Calculated properties

crystal & case & method & remark & core-level Ta 4f7/2 binding-energy shift (relative to the substrate's own line) [eV] & initial-state part of the Ta 4f7/2 shift (relative to the substrate's own line) [eV] & final-state (screening) part of the Ta 4f7/2 shift (relative to the substrate's own line) [eV] \\
\hline
bare θ-TaN(0001), ending in Ta & surface Ta atom (bonded to 3 N, and to Cl and Hf of the adsorbate; level with the adsorbate-free surface's top heavy atom; one of 2 alike) beside reacted HfCl4 (split into Cl2Hf (on Ta) and 2 × Cl (on Ta)), at a coverage of 1.12/nm² & r²SCAN ΔSCF on r²SCAN+rVV10 geometries & its lab check passed, but had no case like this; the surface is metastable, as it has a lower form; other products may be lower & -1.09 & -0.64 & -0.45 \\